Calculated properties

Crystal; System; Theory; Remark; Result
N adatom on Rh(111) precovered with 3.0 PF3 per nm²; lateral cell area: 1.01 nm²; r2SCAN+rVV10//rev-vdW-DF2; "the same calculation in rev-vdW-DF2 missed its lab check on clean surfaces; the slab's lower magnetic state isn't used"; "energy of formation from NH3(g) and H2(g) 0.41 eV; coverage-induced change in adsorption energy from the clean surface (positive if weaker) 0.07 eV"
H interstitial near the Al2O3–Ge(001) interface; 0.7 Å into the amorphous Al2O3 from interface 1, the upper (001) face of Ge against Al2O3, bonded to 1 O at charge +1, bonded to 1 O at charge -1, Fermi level at the VBM of Ge, against H2 molecules; HISS; "one site in one model; includes a wider rearrangement of the stack; the H stays a proton, with its electrons on the stack's own atoms; its depth differs with its charge; not checked against measurements"; formation energy (q = -1) -0.92 eV
SiH2CH3* on TaSi2(10-12) (Si-terminated) with 9.2 Cl per nm² pre-adsorbed; lateral cell area: 1.53 nm²; r2SCAN+rVV10//rev-vdW-DF2; "the same calculation in rev-vdW-DF2 missed its lab check on clean surfaces; the surface itself rearranges; the layer rearranges into a higher form than its reference, and a lower one may exist; an adsorbed state may be short-lived; the layer has a lower arrangement that the search missed; may include a further rebuilding of the surface; the layer is metastable"; "formation energy relative to CH4(g), SiH4(g) and H2(g) 0.79 eV; coverage-induced change in adsorption energy from the clean surface (positive if weaker) 1.69 eV"
Zr(cyclo[CCHCHCHCH])Cp adsorbed on Al-terminated D023-ZrAl3(110); -; rev-vdW-DF2; "this method missed its lab check; an adsorbate's ring lies on the surface, and has nearly left its metal"; formation energy relative to Zr(s), CH4(g) and H2(g) 8.70 eV
Zn on Hf's site near the interface of amorphous HfO2 on amorphous InGaZn4O7; 1.0 Å into the amorphous HfO2 from interface 2, at a site bonded to 7 O, Fermi level at the VBM of amorphous InGaZn4O7, against hcp Zn and hcp Hf; DFT-HSE06; "one site in one model; a hybrid's energy for a metal is a doubtful reference; not checked against measurements"; "formation energy (q = 0) 9.33 eV; formation energy (q = -1) 11.60 eV"
AlClF adsorbed on Al/Ru-terminated RuAl(110); -; RPBE//rev-vdW-DF2; the same calculation in rev-vdW-DF2 missed its lab check; formation energy relative to Al(s), HCl(g), HF(g) and H2(g) -3.40 eV
a Si vacancy near the interface of Al2O3 on Si(001); 8.6 Å into the Si from interface 2, the lower (001) face of Si against Al2O3, at a site bonded to 4 Si, Fermi level at the VBM of Si, against Si; DFT-r2SCAN; "one site in one model; a nearby site is lower; a lower state of another sort isn't counted; not checked against measurements"; formation energy (q = +2) 4.39 eV
interstitial O atom in the vicinity of the a-Al2O3/a-In3GaZn2O8 interface; 2.8 Å into the amorphous In3GaZn2O8 from interface 1, bonded to 1 In + 1 O + 1 Zn at charge +2, bonded to 1 Al + 2 In + 1 Zn at charge -2, Fermi level at the VBM of amorphous In3GaZn2O8, against O2 molecules; DFT-r2SCAN; "one site in one model; not checked against measurements"; formation energy (q = +1) 0.29 eV
CH3N(CH3)CH2CHN(CH3)CH3* on Al-terminated NiAl(100); -; r2SCAN+rVV10//rev-vdW-DF2; the same calculation in rev-vdW-DF2 missed its lab check; formation energy relative to CH4(g), NH3(g) and H2(g) 4.41 eV
COOH adsorbed on Mo(321) with a precoverage of 2.7 CH2CHCH2 nm⁻²; lateral cell area: 1.11 nm²; rev-vdW-DF2; this method missed its lab check on clean surfaces; "formation energy relative to H2O(g), CH4(g) and H2(g) 0.54 eV; coverage-induced change in adsorption energy from the clean surface (positive if weaker) 0.17 eV"
adsorbed CH3CHOH on Ru(0001) bearing 1.3 preadsorbed 2,3-dimethylbutadiene (dmbd) molecules per nm²; 1.59 nm² cell, dmbd: 2,3-dimethylbutadiene; r2SCAN+rVV10//rev-vdW-DF2; the same calculation in rev-vdW-DF2 missed its lab check on clean surfaces; formation energy relative to CH4(g), H2O(g) and H2(g) 1.38 eV
interstitial H atom in the vicinity of the a-La2O3/a-HfO2 interface; depth 3.8 Å from interface 1 into amorphous HfO2, bonded to 1 O (charge +1), to 2 Hf + 2 La (charge -1), E_F at VBM(a-La2O3), relative to gas-phase H2 molecules; DFT-HSE06; "one site in one model; not checked against measurements"; formation energy (q = 0) 2.63 eV
Ga_i near the amorphous SiO2/amorphous InGaZnO4 interface, model 2; 0.9 Å into the amorphous InGaZnO4 from interface 2, bonded to 5 O at charge +3, bonded to 3 O + 1 Si at charge +1, Fermi level at the VBM of amorphous InGaZnO4, against α-Ga; HISS; "one site in one model; not converged with the cell's size; an unsure charge correction; a hybrid's energy for a metal is a doubtful reference; not checked against measurements"; formation energy (q = +3) -9.35 eV
N vacancy close to the SiO2/Al0.25Ga0.75N interface for the two polar orientations of Al0.25Ga0.75N; 5.8 Å into the Al0.25Ga0.75N from interface 2, the N face, (000-1), of Al0.25Ga0.75N against SiO2, at a site bonded to 2 Al + 2 Ga, Fermi level at the VBM of Al0.25Ga0.75N, against N2 molecules; DFT-HSE06; "one site in one model; includes a wider rearrangement of the stack; not checked against measurements"; "formation energy (q = +2) 0.88 eV; formation energy (q = +1) 1.60 eV; formation energy (q = 0) 4.94 eV; formation energy (q = -1) 8.43 eV"
CHOH adsorbed on Ir(111) with a precoverage of 5.8 CH3C nm⁻²; lateral cell area: 1.03 nm²; rev-vdW-DF2; this method missed its lab check on clean surfaces; "formation energy relative to CH4(g), H2O(g) and H2(g) 1.21 eV; coverage-induced change in adsorption energy from the clean surface (positive if weaker) 0.28 eV"
H interstitial near the GeO2–Ge(111) interface; 5.8 Å into the amorphous GeO2 from interface 1, bonded to 1 O at charge +1, bonded to 1 O at charge -1, Fermi level at the VBM of Ge, against H2 molecules; HISS; "one site in one model; includes a wider rearrangement of the stack; the H stays a proton, with its electrons on the stack's own atoms; not checked against measurements"; formation energy (q = -1) 1.91 eV